Simulation summary

CsCeSeS (space group P6̄m2) / r2SCAN+rVV10 / average Cs Bader charge 0.78 e / average Ce Bader charge 1.85 e / average Se Bader charge -1.28 e / average S Bader charge -1.35 e
Yb₃Ir₄Ge₁₃ (space group Pm3̄n) / r2SCAN / average Yb Bader charge 1.48 e / average Ir Bader charge -1.16 e / average Ge Bader charge 0.02 e
Mg₃Fe₃(AsO₄)₄ (space group P2₁/c) / r2SCAN+U / average Mg Bader charge 1.78 e / average Fe Bader charge 1.49 e / average As Bader charge 2.84 e / average O Bader charge -1.32 e
Ag₂Zn₂Ga₃ (space group C2/m) / r2SCAN / average Ag Bader charge -0.27 e / average Zn Bader charge 0.17 e / average Ga Bader charge 0.06 e
Li₂Mn₃SbO₈ (space group P1̄) / r2SCAN+U / average Li Bader charge 0.91 e / average Mn Bader charge 1.82 e / average Sb Bader charge 3.01 e / average O Bader charge -1.28 e
Rb₃Na₂NpO₆ (space group C2/m) / r2SCAN / average Rb Bader charge 0.83 e / average Na Bader charge 0.88 e / average Np Bader charge 2.86 e / average O Bader charge -1.18 e
Mg₈Pt₂In (space group C2/m) / r2SCAN / average Mg Bader charge 1.46 e / average Pt Bader charge -4.34 e / average In Bader charge -2.97 e
Y₄Ni₃In₁₆ (space group P4/mmm) / r2SCAN / average Y Bader charge 1.49 e / average Ni Bader charge -0.50 e / average In Bader charge -0.28 e
CsH₃PO₃F (space group P2₁/c) / r2SCAN+rVV10 / average Cs Bader charge 0.92 e / average H Bader charge 0.27 e / average P Bader charge 3.66 e / average O Bader charge -1.52 e / average F Bader charge -0.81 e
La4ZrZn5 (space group P4/mmm) / r2SCAN / average La Bader charge 1.08 e / average Zr Bader charge 1.05 e / average Zn Bader charge -1.08 e
Cu₃(AsF₆)F₆ (space group Im3̄m) / r2SCAN / average Cu Bader charge 1.62 e / average As Bader charge 3.29 e / average F Bader charge -0.68 e
Ni₈Ga₂Sb (space group C2/m) / r2SCAN / average Ni Bader charge -0.13 e / average Ga Bader charge 0.38 e / average Sb Bader charge 0.29 e
HfZrPd4Zn2 (space group P4/mmm) / r2SCAN / average Hf Bader charge 1.81 e / average Zr Bader charge 1.76 e / average Pd Bader charge -0.99 e / average Zn Bader charge 0.20 e
double perovskite LiBa₂ReO₆ (space group Fm3̄m) / r2SCAN / average Li Bader charge 0.92 e / average Ba Bader charge 1.62 e / average Re Bader charge 3.06 e / average O Bader charge -1.20 e
C₈H₂₃Cl₂N₃V (space group Cc) / r2SCAN+rVV10 / average N Bader charge -1.13 e / average H Bader charge 0.06 e / average V Bader charge 1.81 e / average C Bader charge 0.20 e / average Cl Bader charge -0.70 e
Fe₅Ga₂B₂ (space group Cmce) / r2SCAN / average Fe Bader charge 0.30 e / average Ga Bader charge -0.07 e / average B Bader charge -0.68 e
Y₃Au₂Ge₄ (space group C2/m) / r2SCAN / average Y Bader charge 1.76 e / average Au Bader charge -1.33 e / average Ge Bader charge -0.65 e
Sr2TeS (space group P63/mmc) / r2SCAN+rVV10 / average Sr Bader charge 1.50 e / average Te Bader charge -1.45 e / average S Bader charge -1.54 e
La2YO3 (space group P-3m1) / r2SCAN / average La Bader charge 1.28 e / average Y Bader charge 1.94 e / average O Bader charge -1.50 e
Y₂W₂O₉ (space group P1̄) / r2SCAN / average Y Bader charge 2.32 e / average W Bader charge 3.07 e / average O Bader charge -1.20 e
Ru₂Sb₃Te (space group Pm) / r2SCAN / average Ru Bader charge -0.32 e / average Sb Bader charge 0.22 e / average Te Bader charge -0.04 e
CaLaMnNbO₆ (space group Pc) / r2SCAN+U / average Ca Bader charge 1.61 e / average La Bader charge 2.16 e / average Mn Bader charge 1.49 e / average Nb Bader charge 2.78 e / average O Bader charge -1.34 e
Na₃InU₃Se₈ (space group R3̄m) / r2SCAN+rVV10 / average Na Bader charge 0.86 e / average In Bader charge 1.17 e / average U Bader charge 1.89 e / average Se Bader charge -1.18 e
KTlTeSe₄ (space group Cm) / r2SCAN+rVV10 / average K Bader charge 0.81 e / average Tl Bader charge 0.56 e / average Te Bader charge 0.36 e / average Se Bader charge -0.43 e
TiNbMn₂ (space group P4/mmm) / r2SCAN / average Ti Bader charge 1.20 e / average Nb Bader charge 0.63 e / average Mn Bader charge -0.91 e
LaRh6GeAs3 (space group P-6m2) / r2SCAN / average La Bader charge 1.58 e / average Rh Bader charge -0.27 e / average Ge Bader charge 0.43 e / average As Bader charge -0.14 e
Al2VS4 (space group C2/m) / r2SCAN / average Al Bader charge 2.37 e / average V Bader charge 1.33 e / average S Bader charge -1.52 e
CdPtSbO₆ (space group P3̄1c) / r2SCAN / average Cd Bader charge 1.44 e / average Pt Bader charge 1.81 e / average Sb Bader charge 3.00 e / average O Bader charge -1.04 e
Co₃Ni (space group P2₁/m) / r2SCAN / average Co Bader charge 0.05 e / average Ni Bader charge -0.16 e
SrZnOS (space group P212121) / r2SCAN / average Sr Bader charge 1.57 e / average Zn Bader charge 1.06 e / average O Bader charge -1.39 e / average S Bader charge -1.25 e
TiCu2 (space group Cmcm) / r2SCAN / average Ti Bader charge 1.27 e / average Cu Bader charge -0.63 e
MgZnNiMnTi₄O₁₂ (space group P1) / r2SCAN+U / average Mg Bader charge 1.77 e / average Zn Bader charge 1.39 e / average Ni Bader charge 1.36 e / average Mn Bader charge 1.58 e / average Ti Bader charge 2.35 e / average O Bader charge -1.29 e